DFT results

HfAl (space group Cmcm), 0.2 at.% excess Al | r2SCAN + transition-state theory with r2SCAN vibrations (remark: this method missed its lab check on diffusion in compounds; a lower path may exist) | Arrhenius activation energy at 300 °C of the net-transport (not tracer) diffusivity of Hf (along a) 4.03 eV | log10 of the net-transport (not tracer) diffusivity of Hf in cm²/s at 100 °C (along a) -57.4 | log10 of the net-transport (not tracer) diffusivity of Hf in cm²/s at 300 °C (along a) -38.6 | log10 of the net-transport (not tracer) diffusivity of Hf in cm²/s at 400 °C (along a) -33.3 | prefactor of the net-transport (not tracer) diffusivity of Hf (along a) 0.0007 cm²/s | activation volume of the net-transport (not tracer) diffusivity of Hf (along a) 1.03 atomic volumes
the aqueous equilibrium [Fe(H2O)6]²⁺ ⇌ [Fe(OH)(H2O)5]⁺ + H⁺ | ωB97M-V/SMD//B3LYP-D4 with 12 explicit outer waters (remark: this method missed its lab check; the method's mean absolute error on like measurements is 1.6 log units) | pKa at 25 °C 7.1 | standard Gibbs energy of reaction at 25 °C 40.8 kJ/mol
otherwise hydrogen-covered silicon (110) face, band of the Si-H stretch of SiH bonded to Ge and two Si (one mode per cell) at the reacting site before the step Cl* + H* → HCl(g) (at two bonded surface atoms (Si-Cl and Ge-H)), computational cell 1.3 nm² in area | r2SCAN+rVV10 | mean length of the stretching bonds 1.493 Å | Cartesian force constant between the bond's two atoms (along the bond) 16.0 eV/Å²
gaseous GaMe(OH)⁻, singlet, anion of: hydroxo(methyl)gallium | ωB97X-D3(BJ) | zero-point energy 1.275 eV | lowest harmonic wavenumber 41 cm-1 | highest harmonic wavenumber 3896 cm-1
gas-phase dissociative electron attachment e⁻ + MeNHNH2 → NH2NHCH2⁻ (as loosely held pieces) + H, parent molecule: methylhydrazine | ωB97M-V//ωB97X-D3(BJ) (remark: not checked against measurements) | thermochemical threshold energy at 0 K 2.53 eV
3C-SiC (space group F-43m), Sn on Si's site, neutral, 1e20 defects/cm³ | r2SCAN + T-matrix and Boltzmann transport (remark: this method missed its lab check; may not be converged in the phonon mesh) | lattice thermal conductivity at 300 K (free paths limited by boundaries to 20 nm) 30.9 W/(m K) | lattice thermal conductivity at 300 K (free paths limited by boundaries to 100 nm) 68.2 W/(m K) | lattice thermal conductivity at 300 K (free paths limited by boundaries to 1000 nm) 108 W/(m K)
an interstitial N2 molecule in amorphous In-Ga-Zn oxide (In:Ga:Zn = 1:3:2), at a site beside a void where it rests at charge 0 as an N2 molecule, with N bonded to no metal, and N bonded to no metal, Fermi level at the conduction band minimum, against N2 gas | HSE06 (relaxed in HSE06) (remark: a learned potential made the glass; not checked against measurements; without dispersion; one site in one model) | formation energy (charge 0) 0.91 eV
amorphous SiO<sub>2</sub> with 4.1 OH/nm², reaction O-H* + RuCp2 → O-Ru(C5H5)* + CpH (RuCp2 = bis(cyclopentadienyl)ruthenium) at a full inhibitor layer of (dimethylamino)trimethylsilane (bound by SiMe3(NMe2) + H* → SiC3H9* + C2H7N; 2.8 per nm²), 1.45 nm² of surface per supercell | r2SCAN+rVV10 (remark: not checked against measurements; one patch of a glass that a learned potential made; the slab has a lower form) | transition-state energy (relative to the separated reactants) 3.33 eV | activation barrier (from the adsorbed state) 3.86 eV | shift of the transition-state energy by the inhibitor (inhibited less uninhibited surface, each at its best site) 2.74 eV | reaction energy (from the separated reactants to the adsorbed products) 2.46 eV | reaction energy (from the separated reactants to the separated products) 2.20 eV
bare wurtzite ZnO(10-10), 1.34 nm² cell | HSE06//r2SCAN+rVV10 | highest occupied level of the slab's upper half (relative to vacuum) -6.70 eV | lowest unoccupied level of the slab's upper half (relative to vacuum) -4.17 eV
gaseous IrMe(CO), name: carbonyl(methyl)iridium | ωB97M-V without VV10//ωB97X-D3(BJ) | dipole moment 2.78 D
gaseous SiBrI3 | PBE0-D3(BJ) | Si-Br distance 2.20 Å | Si-I distance 2.43 Å
an antiparallel bilayer of CdI2-type ZnCl2 on H-MoTe2 in AbA CbA stacking, sites lettered from the bottom, anions in capitals, strained to a common lattice | optB86b-vdW (remark: not checked against measurements; sensitive to the choice of valence shells) | energy relative to AbA BaC stacking 6.59 meV per unit cell | interlayer spacing between the facing atomic planes 3.410 Å
interstitial F at the coincidence interface of Al3Sc(111) with Ta-terminated WC-type TaN(0001), one solute atom per 0.87 nm², matched at 1:4 surface cells, rotated by 0°, TaN strained by -1.6% and -1.6% | r²SCAN (remark: this method missed its lab check; an idealized interface, with no sites tried inside the TaN; the host has moments that may be an artifact; the conductor would break within itself first) | Rice-Wang change in the work of separation per solute atom (negative if embrittling) (solute on the Al3Sc fracture surface) -2.27 eV | change in the work of separation per area (solute on the Al3Sc fracture surface) -0.42 J/m²
ZrO<sub>2</sub>:Ce (Pca2₁, Ce on 6.25% of cation sites), ε = +2% (biaxial), (111) film, Zr<sub>30</sub>Ce<sub>2</sub>O<sub>64</sub> SQS supercell, uniform P reversal along the tetragonal-mediated path | DFT-LDA (remark: not checked against measurements; the tetragonal structure is distorted) | switching barrier 17.8 meV per formula unit | energy of the reversed state relative to the start, with the dopants left in place -3.0 meV per formula unit | spontaneous polarization (half the charge switched along c) 47.8 μC/cm²
clean Mo(110), C atom (in CH3; bonded to 3 H, and to 3 Mo of the surface; one of 2 alike) of reacted GaMe3 (split into CH3Ga (on Mo) and 2 × CH3 (on Mo)), coverage 0.89 × 10¹⁴ cm⁻² | PBEsol ΔSCF on r2SCAN+rVV10 geometries (remark: its lab check passed, but had no case like this; other products may be lower) | core-level C 1s binding energy (from the Fermi level, calibrated to one measured line) 284.24 eV
hydrogen interstitial (H_i) in amorphous InGaZnO<sub>4</sub>, O of the OH group coordinated to 1 Ga + 2 Zn, avg. of 7 sites, ε<sub>F</sub> at CBM, vs. 1/2 H<sub>2</sub> | HSE (remark: a learned potential made the glass; not checked against measurements) | formation energy (charge +1) -0.81 eV
non-crystalline Ga<sub>2</sub>O<sub>3</sub>, Ga atom (bonded to 5 O; 3.00 Å from the defect) at interstitial H (charge -1; as H on metal; nearest metals Ga at 1.5 Å, Ga at 2.3 Å, Ga at 3.0 Å, Ga at 3.4 Å and Ga at 3.5 Å) | HSE06 on r2SCAN geometries (remark: such values missed their lab check; a learned potential made the glass; usually not the lowest form at this charge; includes a lasting rearrangement of the glass) | quadrupole coupling C_Q of ⁷¹Ga 5.8 MHz
RuAl (space group Pm-3m), in shear on (123) along [11-1], other stresses relaxed | r²SCAN (remark: run without spin, though a magnetic state lies lower at the highest stress) | strain energy (at 1.4% shear strain) 0.8 meV/atom | strain energy (at 3.5% shear strain) 5.2 meV/atom | strain energy (at 7% shear strain) 21.2 meV/atom | strain energy (at 10.5% shear strain) 48.2 meV/atom | strain energy (at 14% shear strain) 86.1 meV/atom | strain energy (at 17.5% shear strain) 133.6 meV/atom
aqueous equilibrium [MoO2(C2O4)(OH)(H2O)]⁻ ⇌ [MoO3(C2O4)]²⁻ + H2O + H⁺, ligand, in any protonation state: oxalate | DLPNO-CCSD(T)/CBS//B3LYP-D4 plus ωB97M-V/SMD solvation with no outer waters and a literature proton hydration energy (remark: the same calculation in ωB97M-V/SMD missed its lab check; the method's mean absolute error on like measurements is 4.4 log units) | pKa at 25 °C 4.4
amorphous multicomponent oxide with In, Ga and Zn cations in a mole ratio of 1:2:1, O atom (bonded to 2 In and 2 Ga; 2.45 Å from the defect) at an O vacancy holding one H (charge +1; as H on metal; the missing O was bonded to 1 In and 2 Ga; nearest metals Ga at 1.8 Å, In at 1.9 Å, Ga at 2.2 Å, Ga at 3.6 Å and Ga at 3.7 Å) | r²SCAN (remark: such values missed their lab check; a learned potential made the glass; includes a lasting rearrangement of the glass; the sign means little, as η is near 1) | quadrupole coupling C_Q of ¹⁷O -4.16 MHz | field-gradient asymmetry η 0.92
removal of one hydrogen atom from an isolated MoH<sub>2</sub>F<sub>3</sub> molecule to leave MoHF<sub>3</sub> | ωB97M-V//ωB97X-D3(BJ) (remark: not checked against measurements) | bond dissociation energy at 0 K 1.72 eV
clean α-Al<sub>2</sub>O<sub>3</sub>(0001) surface, Si atom (bonded to N and 3 C; one of 2 alike) of intact adsorbed SiMe3(NHSiMe3), coverage 0.73 × 10¹⁴ cm⁻² | r2SCAN on r2SCAN+rVV10 geometries | Bader charge of Si (ground state) 2.84 e | Bader charge of Si (with the core hole, counting its charge) 2.00 e | adsorbate's gain of Bader electrons with the core hole (which overstates the charge transfer) 0.08 | range of the initial-state Si 2p3/2 shifts over the like atoms (highest less lowest) 0.17 eV
Sn at the Σ7 (21-30)[0001] symmetric tilt grain boundary in hcp Ru, one solute atom per 0.61 nm² | r²SCAN (remark: not checked against measurements; the host has moments that may be an artifact) | free-surface segregation energy from a substitutional site in bulk Ru (negative if bound) (solute left where the cleavage finds it) -2.35 eV
bare Cu(111), RuO4 adsorbed on a full inhibitor layer of butylamine (bound by BuNH2 → C4H10N* + ½ H2; 6.1 per nm²), less one molecule per cell,, 1.48 nm² cell | optB88-vdW//r2SCAN+rVV10 (remark: not checked against measurements) | molecular adsorption energy (negative if bound) -2.87 eV